Calculated properties

formula & symmetry & system & theory & remark & result \\
\hline
gas-phase dissociative ionization e⁻ + WO2(OEt)2 → WO2(OEt) + OEt⁺ (rearranged) + 2 e⁻ & - & - & B2GP-PLYP-D3(BJ)//ωB97X-D3(BJ) & not checked against measurements & 0 K thermochemical threshold energy 11.05 eV \\
polar o-Hf0.5Zr0.5O2 with 18.8% of the cations replaced by In and 4.69% of the O sites left vacant as compensation & - & stress-free, one quasi-random Hf13Zr13In6O61 cell & PBEsol & not checked against measurements; the polar phase is strongly distorted; a more distorted form of the stress-free polar phase is lower & K_VRH 198 GPa; G_VRH 80 GPa \\
clean W(110) surface & - & reaction Hf(OiPr)4 → C12H27HfO4* + H* (by C-H scission; Hf(OiPr)4 = tetraisopropoxohafnium) at a full inhibitor layer of (dimethylamino)trimethylsilane (bound by SiMe3(NMe2) → SiC5H14N* + ½ H2; 2.0 per nm²), 1.48 nm² cell, gas at 10 Pa & transition-state theory on optB88-vdW//r²SCAN+rVV10 & not checked against measurements; an unconfirmed saddle; the inhibitors move aside, over an unknown barrier; with estimated vibrations & Ea(from adsorbed state, 250 °C) in the Arrhenius rate law 1.20 eV; log10(k/s⁻¹) from the adsorbed state at 250 °C -2.0; log10 of the rate constant of the reverse reaction in s⁻¹ at 250 °C 6.7; log10 of the probability of reaction per gas-surface collision at 250 °C -12.4 \\
the gas-phase dissociative ionization e⁻ + TiCp(NH2)2 → TiCp(NH2)⁺ + NH2 + 2 e⁻ & - & - & PBE0-D3(BJ)//ωB97X-D3(BJ) & not checked against measurements & 0 K thermochemical threshold energy 9.75 eV \\
clean Si(001)-(2×1) surface with a nearby Ge atom in the nearest equivalent top site without a bond to the reaction site & - & reaction AsH3(g) → AsH2* + H* (dissociative adsorption) at the two atoms of one dimer (bare Si and bare Si), 2.36 nm² cell & transition-state theory on r²SCAN+rVV10 & this method missed its lab check on barriers & log10 of the gas-surface reaction rate in s⁻¹ per free site at a reactant gas pressure of 1 Torr and 600 °C 4.5; log10 of the gas-surface reaction rate in s⁻¹ per free site at a reactant gas pressure of 1 Torr and 800 °C 4.2; log10 of the gas-surface reaction rate in s⁻¹ per free site at a reactant gas pressure of 1 Torr and 1000 °C 4.0; log10 of the rate constant in s⁻¹ from the adsorbed state at 400 °C 8.8; log10 of the rate constant in s⁻¹ from the adsorbed state at 600 °C 9.7; log10 of the rate constant in s⁻¹ from the adsorbed state at 800 °C 10.2 \\
gas-phase dipolar dissociation e⁻ + SnF4(AsH3) → SnF4⁻ + AsH3⁺ + e⁻ & - & - & ωB97M-V//ωB97X-D3(BJ) & not checked against measurements & 0 K thermochemical threshold energy 7.65 eV \\
a-InGaZnO (In:Ga:Zn = 4:2:3) & - & O atom (bonded to 1 Ga and 2 Zn; 3.68 Å from the defect) at an O vacancy (charge +2; the missing O was bonded to 2 In, 1 Ga and 1 Zn; nearest metals Ga at 2.1 Å, In at 2.4 Å, In at 2.5 Å, Zn at 2.7 Å and In at 3.0 Å) & r²SCAN & not checked against measurements; a learned potential made the glass; without the cell's charged background, about 0.2 eV higher per unit of positive charge; with the core hole its sign may differ & O 1s binding energy shift without final-state effects, relative to the O average in the defect-free film -0.09 eV; defect-induced initial-state shift in the O 1s binding energy of the same atom 0.30 eV \\
Pca2_1 ZrO2 (110) slab in vacuum (8 cation layers) & - & polar axis c, with 3 NH3 taken up on each face per 37 Å² cell & r²SCAN+rVV10 & not checked against measurements & polar displacement ratio u_mid/u_bulk (mid-film component along u_bulk) 94 %; abs. IP polar displacement, cations vs. anions, film center 0.271 Å; magnitude of the cation off-centring relative to the anions, perpendicular to the surface, at the centre of the film 0.000 Å \\
diamond cubic Si & Fd-3m & S on Si's site next to interstitial Cl, charge 0, spin 1/2, about Cs symmetry, nucleus: Si with 1 Cl at 2.09 Å and 3 Si at 2.32 to 2.34 Å, 4.77 Å from the atom with the most spin & DD-PBE0 on HSE06 geometries & the isotropic part lacks core polarization & A_iso(²⁹Si) -12.2 MHz; ²⁹Si anisotropic HFCC A_aniso (A∥ = A_iso + 2A_aniso) -6.45 MHz \\
Pca2_1 HfO2 (011) slab in vacuum (8 cation layers) & - & polar axis c, with 2 × (F⁻ added on the positive face and O replaced by F on the negative face) per 37 Å² cell & r²SCAN+rVV10 & not checked against measurements; it may have no barrier to the lower form; only metastable & cation layer 7–8 spacing change vs. bulk (layer 1 at the positive polar face) -3.6 % \\
C2O4²⁻ coordination to aqueous [Ga(C2O4)(H2O)4]⁺ forming [Ga(C2O4)2(H2O)2]⁻ with loss of 2 H2O & - & ligand, in any protonation state: oxalate & ωB97M-V/SMD//B3LYP-D4 with 12 explicit outer waters & this method missed its lab check; the method's mean absolute error on like measurements is 1.8 log units & log K for binding at 25 °C 6.3; standard molar Gibbs energy of reaction at 25 °C -35.7 kJ mol⁻¹ \\
solid Y(C2H12B2N)3(thf) (C2H12B2N has SMILES [BH3-][N+]([BH3-])(C)C) & - & molecular crystal, space group Pca21, 8 formula units per primitive cell & r²SCAN+rVV10//rev-vdW-DF2 & the same calculation in rev-vdW-DF2 missed its lab check on differences between like compounds & electronic sublimation energy (no vibrational corrections) 134.2 kJ mol⁻¹; sublimation enthalpy at 298 K from the static energy with a −2RT correction 129.2 kJ mol⁻¹ \\
B2 nickel monoaluminide & Pm-3m & W_Ni & PBEsol & not checked against measurements & trace of the relaxation volume tensor 8.7 Å³; strain derivative of the formation energy under tensile biaxial strain in the (001) plane -65 meV/%; formation energy change per unit tensile strain under [100] uniaxial stress -20 meV/% \\
amorphous InGaZnO4 generated with a cooling rate of 3 K/ps & - & O atom (bonded to 1 In, 1 Ga and 2 Zn; 3.50 Å from the defect) at interstitial H (charge +1; as a hydroxyl; nearest metals Zn at 2.4 Å, Zn at 2.5 Å, In at 2.6 Å, In at 2.8 Å and Ga at 3.3 Å) & r²SCAN & not checked against measurements; a learned potential made the glass; without the cell's charged background, about 0.2 eV higher per unit of positive charge; with the core hole its sign may differ & O 1s binding energy shift without final-state effects, relative to the O average in the defect-free film 0.64 eV; defect-induced initial-state shift in the O 1s binding energy of the same atom 0.18 eV \\
Pd7Ga3 & C2/m & r2SCAN structure, axes b < c < a & r²SCAN with spin–orbit coupling + Boltzmann transport with a constant mean free path & the same calculation in r2SCAN missed its lab check; so anisotropic that a polycrystal's value can lie far from the mean & apparent Hall density at T = 295 K based on the magnitude of the average RH 15.8 ×10²² cm⁻³; μH(295 K) per nm of mean free path 0.205 cm2/V·s \\
gaseous GeF4⁻ & - & doublet, anion of: germanium tetrafluoride & ωB97X-D3(BJ) & - & vibrational zero-point energy 0.209 eV; lowest vibrational frequency in the harmonic approximation 145 cm-1; highest harmonic frequency ω_max 637 cm-1 \\
S in place of one Al atom 5.5 Å below the Al-terminated γ-TiAl(110) surface & - & indices of the four-atom cell & r²SCAN+rVV10 on rescaled rev-vdW-DF2 geometries & the same calculation in rev-vdW-DF2 missed its lab check on pure metals; the slab may have a lower magnetic state & substitution energy of S for Al (S referenced to gas-phase H2S minus H2, Al to solid Al) 0.38 eV \\
bare ruthenium (0001) substrate compared with AlN(0001) whose uppermost Al sites are 75% NH2-capped and 25% NH3-capped & - & initial uptake of dicarbonyl(cyclopentadienyl)(ethyl)ruthenium with no inhibitor, precursor at 10 Pa & transition-state theory on rev-vdW-DF2//r²SCAN+rVV10 (no better than guessing on published processes) & this method missed its lab check on sticking probabilities; first steps on ideal surfaces, not a film's selectivity; this approach missed its lab check on selectivity; uptake on AlN may be too low; uptake on Ru(0001) may be too high & log10 of the uptake selectivity for Ru(0001) over AlN (ratio of rates) at 150 °C 24.6; log10 of the uptake selectivity for Ru(0001) over AlN (ratio of rates) at 250 °C 20.7; log10 of the uptake selectivity for Ru(0001) over AlN (ratio of rates) at 350 °C 18.0 \\
amorphous SiO2 on amorphous InGaZnO4 (model 2) & - & model's 4 O atoms bonded to three Ga in the amorphous InGaZnO4 in a stack & PBEsol on HSE06 geometries & atoms' shifts narrowly missed their lab check; one small model of the interface & mean initial-state ΔBE(O 1s) relative to the a-InGaZnO4 interior average 0.02 eV; min ΔEB(O 1s, initial state) relative to the amorphous InGaZnO4 interior mean -0.13 eV; maximum initial-state O 1s XPS chemical shift, measured from the mean peak position inside the amorphous InGaZnO4 0.16 eV \\
Ru(0001), with a quarter layer of O in hcp hollows (2×2), after adsorbing 7.9 F per nm² & - & reaction HF(g) → F(surface) + 1/2 H2(g), 1.01 nm² cell & RPBE//r²SCAN+rVV10 & r2SCAN+rVV10 missed its lab check & cumulative average reaction energy up to this coverage, starting from zero 0.18 eV \\
the reaction CH3CH(CH3)NC* → CH3CH(CH2)NC* + H* on Ni(111) & - & - & rev-vdW-DF2 & this method missed its lab check & activation energy from the adsorbed reactant 0.93 eV \\
TiOsGe & Ima2 & r2SCAN structure, axes c < a < b & r²SCAN + Boltzmann transport with a constant mean free path & not checked against measurements & [ρ(B) − ρ(0)]/ρ(0) (orbital, B ⊥ J, mean of three axes, Bλ = 100 T nm) 1.8 %; [ρ(B) − ρ(0)]/ρ(0) (orbital, B ⊥ J, mean of three axes, Bλ = 1000 T nm) 56 %; orbital magnetoresistance with field parallel to current (average of three axes, B times mean free path = 100 T nm) 0.50 %; orbital magnetoresistance with field parallel to current (average of three axes, B times mean free path = 1000 T nm) 10 % \\
amorphous AlOF & - & reaction Al* + 3 F* + 2 pyridine(g) → Al vacancy + AlF3(py)2(g) (py = pyridine) at a top Al atom (originally bonded to 4 F and 2 O), in a rebuilt form of the surface, 1.39 nm² cell & HSE06-D3(BJ)//r²SCAN+rVV10 & not checked against measurements; one site of one small amorphous model & overall reaction energy, normalised to the number of atoms removed 2.54 eV \\
ThCr2Si2-type BaRu2As2 & - & r2SCAN structure & r²SCAN + Boltzmann transport with a constant mean free path & this method missed its lab check & normal Hall coefficient at 295 K (low field along a, negative for n-type conduction) 6.30 ×10⁻¹⁰ m³/C; RH (ordinary, B → 0, B ∥ c, T = 295 K, negative if electron-like) -4.24 ×10⁻¹⁰ m³/C; ordinary Hall effect (OHE) coefficient averaged over orientations at 295 K (weak field, negative for electrons) 2.79 ×10⁻¹⁰ m³/C \\
gas-phase dissociation nPrNH2⁺ → CH3CH2CHNH2 + H⁺ & - & parent molecule: propylamine & ωB97M-V//ωB97X-D3(BJ) & not checked against measurements & dissociation energy (T = 0 K) 8.67 eV \\
gas-phase reaction ScCp2(SMe) → ScCp2 + SMe & - & - & r²SCAN-D4//PBE0-D3(BJ) & not checked against measurements & bond dissociation enthalpy at 298 K 343.6 kJ mol⁻¹ \\
fluorinated wurtzite ZnO(0001), with 5.6 bridging F per nm², after adsorbing 5.5 HF per nm² & - & 1.08 nm² cell & r²SCAN+rVV10 & a rebuilt layer, which a real surface needn't reach; the polar slab has an unscreened field & highest occupied state of the slab's upper half relative to the vacuum level -5.58 eV; E_LUMO − E_vac for the upper half of the slab -4.06 eV \\
diamond (carbon) & - & N_C, charge +1, no free-carrier scattering, 1e20 defects/cm³ & r²SCAN + T-matrix and Boltzmann transport & this method missed its lab check on dopants that give free carriers & reduction in lattice thermal conductivity at room temperature 22 %; thermal resistivity increment ΔW (300 K) 0.12 m K/kW \\
Ge–H cleavage of Ge(GeH3)2F-H by HF2⁻ (germanium cluster model, aqueous) & - & 3 further explicit waters, etchant at 1 mol/L, an alternative to the lowest path found, direct path with no adduct & LC-ωPBE-D3(BJ)/SMD//B3LYP-D4 & this method missed its lab check; ωB97M-V's barriers for Ge and SiGe are far above those from measured etch rates & Gibbs free energy barrier at 25 °C (largest rise from the reactants or any preceding minimum) 129.2 kJ mol⁻¹ \\
cubic yttrium oxide & - & Si_Y, charge +1, C2 symmetry, local vibrational mode: the 3rd highest of 4 & r²SCAN & - & proportion of the vibrational mode's kinetic energy localised on the silicon of the defect 0.41; highest single-atom kinetic energy fraction of the mode among 4 O neighbors at 1.69 Å from the defect Si atom 0.23; fractional contribution to the mode's kinetic energy from the 2nd largest contributor of 4 oxygen atoms 1.69 Å from the defect's silicon 0.19; kinetic energy distribution (KED) fraction for the 3rd most contributing of 4 O atoms located 1.69 Å from the defect Si 0.05; fraction of the mode's kinetic energy on one O atom 1.69 Å from the defect Si (4th largest among 4 such O atoms) 0.05; displacement angle θ relative to ⟨100⟩ (defect Si) 15 deg \\
self-trapped hole center in a-In2O3 (peroxide configuration, q = +2) & - & on atoms within a few Å of an O site at the top of the valence band, originally bonded to In at 2.06 Å, In at 2.10 Å, In at 2.12 Å & r²SCAN & a learned potential made the glass; not checked against measurements, and a related check on crystals missed; a single hole may be bound too weakly; one site in one model; includes a lasting rearrangement of the glass; the holes would rather be in the valence band & effective Hubbard correlation energy U of the defect 0.24 eV \\
amorphous SiO2 with 4.1 OH per 100 Å² of surface & - & H2 adsorbed on a full inhibitor layer of ethanol (bound by EtOH + OH* → C2H5O* + H2O; 3.4 per nm²), 1.45 nm² cell, gas at 10 Pa & transition-state theory on ωB97M-V//r²SCAN+rVV10 & r2SCAN+rVV10 missed its lab check on layers' densities and losses; one patch of a glass that a learned potential made; the slab has a lower form & log10(θ) at adsorption-desorption equilibrium for the intact molecule, 250 °C, reactions ignored -6.8 \\